Computed values

Nb₃Mo₃AgAl (space group R3, rhombohedral); DFT (PBEsol); elastic tensor component C33: 285.1 GPa; elastic tensor component C44: 103.0 GPa; ν (Hill average): 0.329
strontium orthogermanate (Sr₂GeO₄) (space group P2₁/c, monoclinic), Bi atom occupying a Sr lattice site (BiSr) (8-fold site), 1 in 8; GAM; total magnetic moment per cell: 1 μB
copper(I) tetrathiophosphate (Cu₃PS₄) (space group P4̄3m, cubic); DFT (PBEsol); mean density of states in a window of roughly ±0.4 eV centred on EF: 0.234 states/eV per atom
B1 magnesium selenide, Mn atom occupying a Mg lattice site (MnMg), 1 in 27; LDA+U; total magnetic moment per cell: 5.001 μB; maximum spin magnetic moment on a single atom: 4.514 μB